crystal, space group, theory, electron DOS effective mass [m_e], effective density of states in the conduction band at 300 K [cm⁻³], spacing of the two lowest CBs [eV], effective mass (holes) [m_e], m_dh* [m_e], effective density of states for holes at T = 300 K [cm⁻³]
Cu₂MgSn₃S₈, R3̄m, r2SCAN meta-GGA, 0.19, 2.1e+18, 0.03, 1.1, 6.1, 3.8e+20